amorphous Al$_{2}$O$_{3}$ with no adsorbates or capping groups, etch step Cl2(g) → Cl (on 1 Al) + Cl (on 1 O), with the surface's Al-O formed (Cl2 breaking its Cl-Cl bond), lateral cell size: 1.11 nm² by r²SCAN+rVV10 (remark: one patch of a glass that a learned potential made) -> zero-point correction to the activation barrier (from the adsorbed state) -0.01 eV, zero-point correction to the transition-state energy (relative to the separated reactants) 0.01 eV, zero-point correction to the adsorption energy before reaction 0.02 eV, zero-point correction to the reaction energy (from the separated reactants to the product) 0.03 eV
α-cristobalite SiO2(101) with 4.9 single silanols per nm², reaction O-SiH2(NMe2)* + NH3 → O-SiH2(NH2)* + HNMe2 (co-reactant's ligand exchange; following O-H* + SiH2(NMe2)2 → O-SiH2(NMe2)* + HNMe2; the grafted Si is bonded to one O of the surface), 1.63 nm² cell by r²SCAN+rVV10 -> zero-point correction to the activation barrier (from the adsorbed state) 0.07 eV, zero-point correction to the transition-state energy (relative to the separated reactants) 0.17 eV, zero-point correction to the adsorption energy before reaction 0.09 eV, zero-point correction to the reaction energy (from the separated reactants to the separated products) 0.04 eV